crystal, space group, method, enthalpy of formation [eV/atom]
TaPt2Cu, "I4/mmm, #139", DFT (PBEsol), -0.59